Computed values

zinc-blende ZnSe (F4̄3m, No. 216), phosphorus incorporated on the zinc sublattice, q = +1, defect density 1×10²⁰ cm⁻³, without phonon-carrier scattering by r²SCAN + T-matrix and Boltzmann transport (remark: this method missed its lab check on dopants that give free carriers; the defect's scattering is probably a little low) → k_L (T = 200 K) 10.9 W/m·K, k_L (T = 400 K) 6.64 W/m·K, k_L (T = 600 K) 4.70 W/m·K
3C-carborundum, copper incorporated on the carbon sublattice, defect conc. 1E20/cm³, zero charge, 3 unpaired e⁻ by PBEsol (partly with r²SCAN force constants) + T-matrix and Boltzmann transport (remark: the same calculation in r2SCAN missed its lab check; leaves out scattering by the defect's spin or reorientation; may not be converged in the phonon mesh; from a small supercell, whose images affect the defect strongly) → k_L (T = 200 K) 256 W/m·K, k_L (T = 400 K) 150 W/m·K, k_L (T = 600 K) 109 W/m·K